DFT results

r2SCAN molecular dynamics gives the recoil ejection of W from the surface of initially bare W(110), then modified (added H: 14.2 per nm²) (kick along the outward normal to the W atom, which has 10 W-W and 3 W-H bonds to the surface and lies 1.10 Å below the highest atom, 0.85 nm² cell at 0 K, one trajectory after a recoil of 11.39 eV) a restoring force F acting on the recoiling W atom at 16.19 fs of 3.72 eV/Å, a restoring force F acting on the recoiling W atom at 31.59 fs of 3.48 eV/Å, a restoring force F acting on the recoiling W atom at 48.99 fs of 3.61 eV/Å, a restoring force F acting on the recoiling W atom at 69.98 fs of 3.94 eV/Å, a restoring force F acting on the recoiling W atom at 96.1 fs of 2.90 eV/Å and a restoring force F acting on the recoiling W atom at 129.1 fs of 1.89 eV/Å.